First-principles data

* Mn2Fe5Al [I4/mmm], vacancy: Fe1: two-component LDA, unrelaxed positron lifetime with Fe1 missing 170 ps